Calculated properties

With HSE06-D3(BJ)//r2SCAN+rVV10, we obtain for the reaction O-H* + YCp3 → O-Y(C5H5)2* + CpH (first ligand exchange) on hydroxylated α-Al2O3(0001), with 15.3 bridging OH per nm² (1.37 nm² cell) (remark: not checked against measurements) a reaction energy (from the separated reactants to the separated products) of -0.70 eV, a reaction energy (from the separated reactants to the separated products, at the best site found) of -1.02 eV, a reaction energy (from the separated reactants to the adsorbed products, before desorption) of -1.40 eV and a desorption energy of the gaseous product of 0.70 eV.
With optB88-vdW//rev-vdW-DF2, we obtain for the reaction Hf(N(CH3)2)2(NH3)* → Hf(HN(CH3)2)(N(CH3)2)(NH2)* on Hf/N-terminated HfN(100) (remark: this method puts whole depositions too far uphill) a reaction energy (each species adsorbed separately) of -0.01 eV.
Calculations on the decomposition of adsorbed AlCl to Al and Cl adatoms over aluminum-terminated NiAl(100) with optB88-vdW//rev-vdW-DF2 (remark: this method puts whole depositions too far uphill) yield a reaction energy (each species adsorbed separately) of -0.29 eV.
Calculations on the reaction CH3OH* → CH3O* + H* on Ru(0001) precovered with 1.3 (Cp) per nm² (1.59 nm² cell) with optB88-vdW//rev-vdW-DF2 (remark: not checked against measurements) yield a reaction energy (each species adsorbed separately) of -0.63 eV.
With RPBE//rev-vdW-DF2, we obtain for NH3(ads) → NH2(ads) + H(ads) on Me-amd-precovered (2.5 nm⁻²) Ir(111) (1.61 nm² cell, Me-amd: N,N'-dimethylacetamidinate) (remark: not checked against measurements) a reaction energy (each species adsorbed separately) of 0.21 eV.
Calculations on SiClN(CH3)2* → N(CH3)2* + SiCl* on Co/Si-terminated CoSi2(110) with optB88-vdW//rev-vdW-DF2 (remark: not checked against measurements) yield a reaction energy (each species adsorbed separately) of -0.54 eV.
Calculations on the reaction Y-O + HCl → Y-Cl + H-O of one molecule with one Y-O bond in Y2O3 in non-crystalline form (low-product bond of 2.27 Å, the attacked Y in 7-fold O coordination, the leaving O in 4-fold Y coordination at 93°, 123° and 133° to the bond) with PBE0-D3(BJ) on r2SCAN+rVV10 geometries (remark: the same calculation in r2SCAN+rVV10 missed its lab check on reaction energies; a learned potential made the glass; other bonds change too; the search is unsure in glasses with a metal; the molecule falls apart with no barrier; the attacked bond doesn't fully break; includes a lasting rearrangement of the glass; includes a settling of the glass itself) yield a reaction energy (from the free gas and the empty glass, negative if favourable) of -2.43 eV.
With RPBE//rev-vdW-DF2, we obtain for the reaction AlH(N(CH3)3)* → Al(N(CH3)3)* + H* on Al-terminated D023-ZrAl3(110) (remark: this method puts whole depositions too far uphill) a reaction energy (each species adsorbed separately) of -0.07 eV.
Calculations on the reaction SiCl* + H* → HCl* + Si* on Ni-terminated δ-Ni2Si(100) (axes b < a < c) precovered with 15.3 Si per nm² (cell cross-section 1.05 nm^2) with r2SCAN+rVV10//rev-vdW-DF2 (remark: not checked against measurements; the surface itself rearranges) yield a reaction energy (each species adsorbed separately) of 1.17 eV.
Calculations on adsorbed CF3CCHC(CF2)O → adsorbed CF2CCHC(CF2)O + adsorbed F on θ-CuAl2(101) with Al/Cu termination with RPBE//rev-vdW-DF2 (remark: not checked against measurements) yield a reaction energy (each species adsorbed separately) of -1.52 eV.
Calculations on the ligand transfer F* + Al(CH3)3 → CH3* + AlF(CH3)2, which hands CH3 to a top La atom (originally bonded to 9 F; already with 2 CH3 in place of as many F) on LaF3(0001) surface (1.33 nm^2 surface supercell) with HSE06-D3(BJ)//r2SCAN+rVV10 (remark: not checked against measurements; the ligand ends on another atom) yield a reaction energy (from the separated reactants to the separated products) of 0.83 eV and a desorption energy of the gaseous product of 1.22 eV.
With optB88-vdW//rev-vdW-DF2, we obtain for Mo(NH3)(PF3)3* → Mo(NH3)(PF3)2* + PF3* on the Mo/N-terminated β-Mo2N(001) surface (remark: this method puts whole depositions too far uphill) a reaction energy (each species adsorbed separately) of -0.31 eV.
Calculations on the elementary step SiHI* → SiH* + I* on the Si-terminated (210) surface of HfSi (cell with b < c < a) with RPBE//rev-vdW-DF2 (remark: not checked against measurements) yield a reaction energy (each species adsorbed separately) of -0.10 eV.
Calculations on the etch step (*Si)SiH3 + *Si-H → *Si-*Si + SiH4(g), where the two that stay were already bonded before the step (SiH4 leaving, with a neighbour's H; once the site has reacted with 2 H2) on Si(100)-(2×1), with one H on each dimer atom (1.18 nm² cell) with HSE06-D3(BJ)//r2SCAN+rVV10 (remark: not checked against measurements; the atom is taken from another neighbour than the equation's) yield a reaction energy (to the separated products, at the best site found) of 1.81 eV.
Calculations on the loss of one I atom from adsorbed CH3CH2I to the Mo(110) surface, leaving C2H5* and I*, at a bromine precoverage of 5.3 atoms per nm² (cell cross-section 1.12 nm^2) with optB88-vdW//rev-vdW-DF2 (remark: not checked against measurements; the layer rearranges into a higher form than its reference, and a lower one may exist) yield a reaction energy (each species adsorbed separately) of -1.20 eV.
With rev-vdW-DF2, we obtain for H–P bond scission of PH* to H* + P* over Pt(111) (remark: not checked against measurements) a reaction energy (each species adsorbed separately) of -0.48 eV.
Calculations on the reaction Ru(tmm)(CO)* → Ru(CO)* + tmm* on Al/Ru-terminated RuAl(110) (tmm: trimethylenemethane) with r2SCAN+rVV10//rev-vdW-DF2 (remark: this method puts whole depositions too far uphill; the slab's lower magnetic state isn't used) yield a reaction energy (each species adsorbed separately) of 0.69 eV.
With rev-vdW-DF2//r2SCAN+rVV10, we obtain for the reaction O-H* + (O)2Zr(NEtMe)2* → (O)3Zr(NEtMe)* + HNEtMe (later ligand exchange; following O-H* + Zr(NEtMe)4 → O-Zr(NEtMe)3* + HNEtMe and then O-H* + O-Zr(NEtMe)3* → (O)2Zr(NEtMe)2* + HNEtMe; the grafted Zr is bonded to four O of the surface) on hydroxylated m-ZrO2(-111) slab carrying 4.5 bridging OH groups per square nanometre (slab area 1.33 nm² per cell) (remark: not checked against measurements; may be largely strain; the initial surface has a lower form) a reaction energy (to the separated products) of 1.32 eV and a reaction energy (to the adsorbed products, before desorption) of -0.11 eV.
With HSE06-D3(BJ)//r2SCAN+rVV10, we obtain for the etch step (*Ge)2GeF2 → the surface without it + GeF2(g) (GeF2 leaving; once the site has reacted with 1 HF) on Ge(111) surface with each topmost Ge atom bonded to one H atom (supercell cross-section 1.25 nm²) (remark: r2SCAN+rVV10 missed its lab check on desorption) a reaction energy (to the separated products) of 2.29 eV.
Calculations on the reaction vtms* → Si(CH3)2(CHCH2)* + CH3* on Al/Cu-terminated η2-CuAl(001) (axes b < c < a) (vtms: vinyltrimethylsilane, SiC5H12) with RPBE//rev-vdW-DF2 (remark: not checked against measurements) yield a reaction energy (each species adsorbed separately) of -0.03 eV.
With r2SCAN on r2SCAN+rVV10 geometries, we obtain for the reaction Al-O + H2S → Al-SH + H-O of one molecule with one Al-O bond in LaAlO3 in non-crystalline form (averaged over 3 representative bonds) (remark: the same calculation in r2SCAN+rVV10 missed its lab check on reaction energies; a learned potential made the glass; the search is unsure in glasses with a metal; many such bonds gave no path; at some sites the attacked bond doesn't fully break; at some sites it includes a lasting rearrangement of the glass) a reaction energy (from the free gas and the empty glass, negative if favourable) of 2.38 eV.
With RPBE//r2SCAN+rVV10, we obtain for the reaction O-H* + Ti(OEt)4 → O-Ti(OEt)3* + EtOH (first ligand exchange) on hydroxylated anatase TiO2(001) with 4.7 terminal OH/nm² (periodic surface cell, 1.28 nm²) (remark: not checked against measurements; other bonds change too; the path is probably at a poor site) a reaction energy (from the separated reactants to the separated products) of -0.04 eV and a desorption energy of the gaseous product of -0.60 eV.
With rev-vdW-DF2//r2SCAN+rVV10, we obtain for the etch step (*NH)2(*O)SiF + CH3F(g) → (*NH)2SiF2 + *OCH3 (CH3F breaking the Si-O back bond; NH in place of two of the site's O neighbours) on (101)-oriented α-cristobalite SiO2 with 4.9 single surface silanol groups per square nanometer (supercell cross-section 1.63 nm²) (remark: not checked against measurements) a reaction energy (from the separated reactants to the product) of 0.57 eV.
With PBE0-D3(BJ) on r2SCAN+rVV10 geometries, we obtain for the reaction Si-N + H2 → Si-H + H-N of one molecule with one Si-N bond in amorphous Hf2Si2O5N2 (mean over 3 typical bonds) (remark: the same calculation in r2SCAN+rVV10 missed its lab check on reaction energies; a learned potential made the glass; the search is unsure in glasses with a metal; many such bonds gave no path; at some sites the attacked bond doesn't fully break) a reaction energy (from the free gas and the empty glass, negative if favourable) of 1.26 eV.
With RPBE//rev-vdW-DF2, we obtain for the splitting of surface-bound CH3N into surface-bound CH2N and one hydrogen adatom on the nickel/silicon-terminated (010) face of NiSi (b the shortest axis, c the longest) (remark: not checked against measurements) a reaction energy (each species adsorbed separately) of 0.60 eV.
Calculations on H atom transfer from adsorbed AlH2I to the Al-terminated Ni2Al3(10-11) surface, leaving AlHI* with optB88-vdW//rev-vdW-DF2 (remark: this method puts whole depositions too far uphill) yield a reaction energy (each species adsorbed separately) of 0.13 eV.
Calculations on the reaction Cl(g) + H* → HCl(g) (abstraction by a radical) at a surface Si atom on H-terminated 4H-SiC(11-20) (periodic surface cell, 1.07 nm²) with r2SCAN+rVV10 (remark: not checked against measurements; other bonds change too) yield a reaction energy (from the separated reactants to the separated products) of -0.70 eV, a reaction energy (from the separated reactants to the adsorbed products, before desorption) of -1.12 eV and a desorption energy of the gaseous product of 0.42 eV.
With r2SCAN+rVV10//rev-vdW-DF2, we obtain for the reaction cyclo[CCCHCHCHCH]* → CCHCHCHCHC* on Si/Ti-terminated C54-TiSi2(131) (axes a < b < c) (remark: not checked against measurements) a reaction energy (each species adsorbed separately) of 0.57 eV.
Calculations on the decomposition of *CH3OH to *CH3 and *OH on CH2CHCH2-modified Rh(111) (CH2CHCH2 coverage 3.0 nm⁻²) (cell cross-section 1.01 nm^2) with optB88-vdW//rev-vdW-DF2 (remark: not checked against measurements) yield a reaction energy (each species adsorbed separately) of -0.13 eV.
With r2SCAN+rVV10, we obtain for the reaction Si-O + NH3 → Si-NH2 + H-O of one molecule with one Si-O bond in TiSi2O6 in non-crystalline form (one typical bond, r = 1.63 Å, θ(Si–O–Si) = 126°, nearest neighbors of attacked Si: 4 O, of leaving O: 2 Si) (remark: this method missed its lab check on reaction energies; a learned potential made the glass; other bonds change too; the search is unsure in glasses with a metal; counted from a lower form of the glass) a reaction energy (from the free gas and the empty glass, negative if favourable) of 0.66 eV.
Calculations on the SiHF3* → SiHF2* + F* elementary reaction on Si-terminated ZrSi2 ((021) facet, axes c < a < b) with optB88-vdW//rev-vdW-DF2 (remark: not checked against measurements) yield a reaction energy (each species adsorbed separately) of -0.66 eV.
With PBE0-D3(BJ) on r2SCAN+rVV10 geometries, we obtain for the reaction B-O + HBr → B-Br + H-O of one molecule with one B-O bond in BPSG with an atomic ratio B:P:Si = 3:2:14 (modeled as Si28B6P4O75) (at a representative 1.38 Å B–O bond, attacked B coordinated by 3 O, leaving O by 1 B and 1 P, B–O–P angle 142°) (remark: the same calculation in r2SCAN+rVV10 missed its lab check on reaction energies; the glass is a bond-switching model) a reaction energy (from the free gas and the empty glass, negative if favourable) of 0.87 eV.